DFT results

transition-state theory on r2SCAN-D4//PBE0-D3(BJ) gives the gas-phase reaction InEt2(hmds) + H2O → InEt2(OH) + SiMe3(NHSiMe3) (hmds: bis(trimethylsilyl)amido) (remark: not checked against measurements; the saddle lies below the separated products; the reactants first form a complex; the barrier from the reactants' complex may be much higher) a log10 of the rate per molecule in s⁻¹ under 100 Pa of the co-reactant (200 °C) of 5.2, a log10 of the rate per molecule in s⁻¹ under 100 Pa of the co-reactant (300 °C) of 4.7 and a log10 of the rate per molecule in s⁻¹ under 100 Pa of the co-reactant (400 °C) of 4.3.
HSE06 on r2SCAN geometries predicts that an O atom (bonded to 1 In and 2 Ga at 1.85 to 2.14 Å) in amorphous In-Ga-Zn oxide (In:Ga:Zn = 1:2:1) (defect-free, quenched sample 2) (remark: such values missed their lab check; a learned potential made the glass) has a quadrupole coupling C_Q of ¹⁷O of 5.56 MHz.
rev-vdW-DF2//r2SCAN+rVV10 predicts that the reaction O-H* + Ru(chd)(CO)3 → O-Ru(CO)3(chd·H)* (Ru(chd)(CO)3 = tricarbonyl(1,3-cyclohexadiene)ruthenium) on Cu₂O(100) with 5.6 bridging OH per 100 Å² (model for the native oxide on copper) (1.43 nm² cell) (remark: r2SCAN+rVV10 missed its lab check on barriers; a lower path may exist) has an activation barrier (from the adsorbed state) of 1.49 eV and a transition-state energy (relative to the separated reactants) of 0.90 eV.
r2SCAN+rVV10 with spin–orbit coupling predicts that Zn-for-Mo substitution in a freestanding 2H-phase MoS₂ monolayer (remark: its spin or shape changed in this method; such values missed their lab check) has a transition level above valence band (-1/-2) of 2.06 eV, a transition level below conduction band (-1/-2) of -0.33 eV and a transition level relative to the vacuum level (-1/-2) of -4.07 eV.
r2SCAN on r2SCAN+rVV10 geometries predicts that a C atom (bonded to H, N and C; one of 2 alike) of intact adsorbed pyridine on dehydrated a-SiO₂ (strained, exposed Si sites, 1.4 free OH nm⁻²) (coverage 0.69 per nm²) (remark: one small patch, and a learned potential made the glass; the surface is metastable, as it has a lower form; less sure, as electrons probably drifted into a level that the hole pulls down) has a Bader charge of C (with the core hole, counting its charge) of -0.67 e and an adsorbate's gain of Bader electrons with the core hole (which overstates the charge transfer) of 0.15.
optB86b-vdW on r2SCAN geometries gives Mo diffusing by the vacancy mechanism in tetragonal Al2 Cu1 in #140 (on Al's site, paired with a vacancy of Al, rich limits set by the pure elements or spontaneous vacancies, ignoring other compounds) (remark: the same calculation in r2SCAN missed its lab check; diffusion in real samples may be far faster) an activation energy of diffusion with equilibrium vacancies (Cu-rich) of 1.94 eV and an activation energy of diffusion with equilibrium vacancies (Al-rich) of 2.18 eV.
r2SCAN+rVV10 with HSE06 band edges gives Na at the Sb position in orthorhombic Sb₂Se₃ (on the 4c site with 6 Se neighbours at a mean 2.95 Å) (remark: a further charge may be stable) a highest stable charge of 0.00 e and a lowest stable charge of -2 e.
r2SCAN ΔSCF gives a vacancy of Ge in alpha-quartz GeO2 in P3121 (charge -2, atom: O with 2 Ge at 1.75 to 1.91 Å, part of the defect) (remark: such values missed their lab check) a core-level O 1s binding-energy shift (relative to the perfect crystal) of -2.56 eV, an initial-state part of the O 1s shift (relative to the perfect crystal) of -2.30 eV and a final-state (screening) part of the O 1s shift (relative to the perfect crystal) of -0.26 eV.
DD-RSH-CAM gives a W interstitial defect in cubic Dy₂O₃ (remark: a lower state may be missing; a charge may not be stable; this method missed its lab check on levels) a zero phonon line (electron capture at charge +4) of 4.03 eV, a relaxation energy (electron capture at charge +4) of 1.26 eV, a mean phonon energy (electron capture at charge +4) of 63 meV, a lower bound on the Huang Rhys factor (electron capture at charge +4) of 20.0, a classical barrier to nonradiative capture (electron capture at charge +4) of 1.52 eV and an emission peak if radiative (electron capture at charge +4) of 2.77 eV.
a collision-limit estimate on PBE0-D3(BJ) predicts that the gas-phase reaction [ZnH(OMe)]2 → 2 ZnH(OMe) (remark: not checked against measurements) has a log10 of an upper bound on the high-pressure rate constant in s⁻¹ (200 °C) of -0.4, a log10 of an upper bound on the high-pressure rate constant in s⁻¹ (300 °C) of 2.7 and a log10 of an upper bound on the high-pressure rate constant in s⁻¹ (400 °C) of 4.9.
PBEsol ΔSCF on r2SCAN+rVV10 geometries predicts that a C atom (in C2H3O2; bonded to 3 H and C) of reacted acetic acid (split into C2H3O2 (on Al) and H (on N)) on bare AlN (101̄0) substrate (coverage 1.08 per nm²) (remark: not checked against measurements; other products may be lower) has a core-level C 1s binding-energy shift (relative to C bonded to 3 H and C in gaseous AcOH) of -0.73 eV.
transition-state theory on r2SCAN+rVV10 gives pentakis(dimethylamido)tantalum adsorbed on a full inhibitor layer of aniline (bound by aniline → C6H6N* + ½ H2; 2.0 per nm²) on clean W(110) (1.48 nm² cell, gas at 10 Pa) (remark: not checked against measurements; with estimated vibrations) a log10 of the equilibrium fractional coverage by the intact molecule, ignoring reactions (250 °C) of -5.7.